DFT results

Within r2SCAN, tetragonal Ti2Ag3 intermetallic (space group I4/mmm) (nonmagnetic calculation) is found to have a B_0 of 110 GPa. CuCl2·2H2O (space group C2/m) was studied in r2SCAN+rVV10, where its crystal density equals 2.65 g/cm^3, its energy relative to the most stable decomposition products equals 3 meV per atom and its cohesive energy of the solid equals 3.40 eV atom⁻¹. In experiments on CuCl2(H2O)2 (eriochalcite, orthorhombic, Pmna), the density is 2.51 g/cm³. Within r2SCAN, monoclinic La2Mn2Si2C (space group C2/m) is found to have a maximum on-site magnetic moment of 2.78 μB, a μ_0M_s of 0.00 T, an absolute spin polarisation at the Fermi level of 0.0 % and a lowest energy among non-FM spin configurations, referenced to FM of -217 meV per magnetic atom. Within r2SCAN, LiMnSe2 (space group P-3m1) is found to have a V/N of 19.0 Å³/atom. pyrite-type osmium diselenide was studied in r2SCAN, where its magnetic moment per atom equals 0.00 μ_B/atom. Within r2SCAN+rVV10, orthorhombic Cs2AcBr5 (cesium actinium bromide) (space group Cmcm) is found to have a ΔH_f of -2.21 eV atom⁻¹. ClF5 (space group Cmc21) was studied in r2SCAN+rVV10, where its magnetic moment per atom equals 0.00 μ_B/atom. Within r2SCAN+rVV10, orthorhombic ZnSiN2 (space group Pna21) is found to have a B_0 of 218 GPa.